First-principles data

With r2SCAN meta-GGA, we obtain for orthorhombic HgSY3 (space group Pnma) a room-temperature resistivity of 95.1 uOhm cm.

With r2SCAN+D4, we obtain for the (0001) surface of rhombohedral AlZn (space group R-3m) an E_surf of 0.88 J/m2.

With r2SCAN meta-GGA, we obtain for the (100) surface of orthorhombic Al10Tc2Th (space group Cmcm) an E_surf of 1.50 J/m2.

Calculations on monoclinic titanium oxysulfate (space group C2/c) with r2SCAN meta-GGA yield a rigidity modulus of 48 GPa and a Young's modulus of 117 GPa.

With r2SCAN meta-GGA, we obtain for the (001) surface of Mg7Pt2Au2 (space group I4/mmm) an E_surf of 0.75 J/m2.

With r2SCAN meta-GGA, we obtain for orthorhombic As2CrV (space group Pmc21) a photon-energy span of the hyperbolic band of 0.00 eV, a metric chroma (C*) of 4, a CIELAB lightness of 71.5, an a* (+ red, − green) of 4, a CIELAB b* of 1 and a flat-surface solar absorptance of 52 %.

Calculations on monoclinic S2Sc3Se2 (space group C2/m) with anisotropic Eliashberg theory in PBEsol yield a superconducting critical temperature Tc (anisotropic Migdal–Eliashberg) of 0.0 K.

Calculations on AgCdGaTe3 (space group Cc) with r2SCAN+rVV10 yield a rigidity modulus of 15 GPa and a Young's modulus of 42 GPa.

With r2SCAN+rVV10, we obtain for 2H-tungsten disulphide a crystal density of 7.58 g/cm3, an E_compound − E_competing phases of -916 meV per atom and an energy of cohesion of 5.77 eV/atom. In experiments on WS2 (P63/mmc), the density is 7.5 g/cm³ (tungstenite, hexagonal, 283 K) and the cohesive energy is 5.71 eV per atom (heats of formation).

Calculations on starovaite (Cu5KO13V3) with r2SCAN+U yield a bulk elastic modulus of 93 GPa.

Calculations on triclinic Cu6Mn9O20 (space group P-1) with r2SCAN+U (remark: the magnetic order is undecided) yield a maximum local magnetic moment of 3.44 μB, a volume magnetization μ0M of 0.93 T and a magnetic energy difference ΔE = E_other − EFM (lowest-energy other order) of -10 meV per magnetic atom.

Calculations on SiTeS (space group P-1) (temperature: 600, bands: hse06, carriers: electrons, doping: 19) with AMSET without the carriers' screening of phonons (r2SCAN's bands fitted to HSE06's, with spin-orbit coupling) yield an electron mobility at 600 K (AMSET) of 21 cm²/Vs, an AMSET electron mobility along the second-best axis at 600 K of 25 cm²/Vs, a fraction of electron scattering due to polar phonons in the pure crystal at 600 K of 92 %, a polar optical phonon scattering rate of electrons in the pure crystal at 600 K of 80.8 per ps, an electron mobility at n = 10¹⁹ cm⁻³ and 600 K (AMSET) of 12 cm²/Vs and an electrical conductivity at an electron concentration of 10¹⁹ cm⁻³ and 600 K (AMSET) of 19 S/cm.